compound; case; functional; remark; result
amorphous In-Ga-Zn oxide (In:Ga:Zn = 3:2:1); "In atom (bonded to 6 O; 2.89 Å from the defect) at interstitial H (charge +1; as a hydroxyl; nearest metals Ga at 2.4 Å, Zn at 2.4 Å, Zn at 2.6 Å, In at 2.6 Å and In at 2.7 Å)"; r²SCAN; "such values missed their lab check, which had only other elements; a learned potential made the glass"; "nuclear quadrupole interaction constant C_Q(¹¹⁵In) 150 MHz; electric-field-gradient (EFG) asymmetry η 0.65"
amorphous InZnO_x (In/Zn = 1/1); "In atom (bonded to 5 O; 3.95 Å from the defect) at an O vacancy holding one H (charge +1; as H on metal; the missing O was bonded to 1 In and 3 Zn; nearest metals Zn at 2.0 Å, In at 2.2 Å, Zn at 2.3 Å, In at 3.0 Å and Zn at 3.1 Å)"; LAK on r2SCAN geometries; "such values missed their lab check, which had only other elements; a learned potential made the glass; includes a lasting rearrangement of the glass"; nuclear quadrupole interaction constant C_Q(¹¹⁵In) 160 MHz
amorphous InGaO_x (In/Ga = 2/1); "In atom (bonded to 5 O; 3.48 Å from the defect) at interstitial H (charge -1; as H on metal; nearest metals Ga at 1.6 Å, In at 2.1 Å, Ga at 3.0 Å, Ga at 3.1 Å and Ga at 3.4 Å)"; LAK on r2SCAN geometries; "such values missed their lab check, which had only other elements; a learned potential made the glass; usually not the lowest form at this charge; the sign means little, as η is near 1"; nuclear quadrupole interaction constant C_Q(¹¹⁵In) 196 MHz
amorphous In-Zn oxide (In:Zn = 2:1); "In atom (bonded to 5 O; 3.77 Å from the defect) at an O vacancy (charge +2; the missing O was bonded to 2 In and 2 Zn; nearest metals Zn at 2.0 Å, In at 2.2 Å, Zn at 2.3 Å, In at 2.4 Å and In at 3.6 Å)"; LAK on r2SCAN geometries; "such values missed their lab check, which had only other elements; a learned potential made the glass; includes a lasting rearrangement of the glass"; nuclear quadrupole interaction constant C_Q(¹¹⁵In) 183 MHz
amorphous In2O3 (a-In2O3); "In atom (bonded to 5 O; to 6 O without the defect; 2.66 Å from the defect) at an O vacancy (charge 0; the missing O was bonded to 4 In; nearest metals In at 1.7 Å, In at 2.0 Å, In at 2.3 Å, In at 2.7 Å and In at 3.4 Å)"; HSE06 on r2SCAN geometries; "such values missed their lab check, which had only other elements; a learned potential made the glass"; nuclear quadrupole interaction constant C_Q(¹¹⁵In) 153 MHz
amorphous In-Zn oxide (In:Zn = 5:1); "In atom (neighbours O at 2.05, 2.07 and 2.18 Å; H at 1.86 and 1.88 Å; nearest metal In at 3.27 Å; 1.78 Å from the defect) at an O vacancy holding two H (charge 0; as two H on metals; the missing O was bonded to 3 In; nearest metals In at 1.8 Å, In at 2.2 Å, In at 2.3 Å, In at 3.1 Å and In at 3.3 Å)"; LAK on r2SCAN geometries; "such values missed their lab check, which had only other elements; a learned potential made the glass; includes a lasting rearrangement of the glass"; "nuclear quadrupole interaction constant C_Q(¹¹⁵In) 185 MHz; electric-field-gradient (EFG) asymmetry η 0.18"
amorphous In-Ga-Zn oxide (In:Ga:Zn = 1:1:2); "In atom (bonded to 6 O; 3.15 Å from the defect) at an O vacancy with one H 3.1 Å away (charge -1; as H on metal; the missing O was bonded to 1 In, 1 Ga and 2 Zn; the metals nearest to the vacant site are In at 1.7 Å, In at 2.1 Å, Zn at 2.2 Å, Ga at 2.7 Å and Zn at 3.2 Å)"; r²SCAN; "such values missed their lab check, which had only other elements; a learned potential made the glass; metals trap two of the electrons, and in HSE06 such forms are almost never as stable as charge +1; includes a lasting rearrangement of the glass"; "nuclear quadrupole interaction constant C_Q(¹¹⁵In) -268 MHz; electric-field-gradient (EFG) asymmetry η 0.75"
amorphous mixed oxide of indium, gallium and zinc in the atomic proportions 2:1:3; "In atom (bonded to 4 O and 1 H; to 5 O without the defect; 2.08 Å from the defect) at an O vacancy holding one H (charge +1; as H on metal; the missing O was bonded to 3 In; nearest metals In at 2.1 Å, In at 2.2 Å, In at 2.6 Å, Ga at 2.7 Å and Ga at 3.2 Å)"; r²SCAN; "such values missed their lab check, which had only other elements; a learned potential made the glass"; "nuclear quadrupole interaction constant C_Q(¹¹⁵In) 153 MHz; electric-field-gradient (EFG) asymmetry η 0.53"